monoclinic Pt3Si, (100) plane strained biaxially by -3%; HSE06; calculated band gap 0.00 eV
Fr3CuAg2P2 [C2/m]; PBEsol; lowest ω_opt(Γ) (< 0 if imaginary) 33.74 cm^-1
perovskite FeSrO3; PBEsol; volume 10.9 Å³ per atom
Ti2MoSe3Te3 [P3m1, trigonal]; HSE06; calculated band gap 0.00 eV